1. interstitial O at the coincidence interface of tetragonal MoSi2(110) with Ru(0001), one solute atom per 1.24 nm², matched at 7:19 surface cells, rotated by 4.2°, Ru strained by 1.6% and 1.3%: RPBE (remark: not checked against measurements; an idealized interface, with no sites tried inside the Ru) segregation energy from an interstitial site in bulk MoSi2 (negative if bound) (most stable site) -1.52 eV